Computed values

optB88-vdW//rev-vdW-DF2 run on elementary step Mo(C₆H₆)(CO)₃* → Mo(C₆H₆)(CO)₂* + CO* on Mo(110) at an O precoverage of 11.4 nm⁻², 1.75 nm² cell (remark: the same calculation in rev-vdW-DF2 missed its lab check on clean surfaces' barriers; the layer has a lower arrangement that the search missed; the layer rearranges into a higher form than its reference, and a lower one may exist) finished: apparent activation energy relative to the gas-phase reactant = -1.37 eV
rev-vdW-DF2 run on the reaction BH2OC(CF3)(CHC(CF3)(O))* → hfac* + BH2* on Rh(111), hfac: hexafluoroacetylacetonate (remark: this method missed its lab check; the barrier may be far too high, as the path may not begin at the reactant's lowest pose) finished: apparent activation energy relative to the gas-phase reactant = -1.68 eV
RPBE//rev-vdW-DF2 run on the reaction Ru(C6H6)(chd)* → Ru(cyclo[CH2CHCHCHCHCH])(C6H6)* + H* on Ru(0001) precovered with 3.8 NH per nm², 1.59 nm² cell, chd: 1,3-cyclohexadiene (remark: any barrier to entering the layer is left out) finished: apparent activation energy relative to the gas-phase reactant = 1.63 eV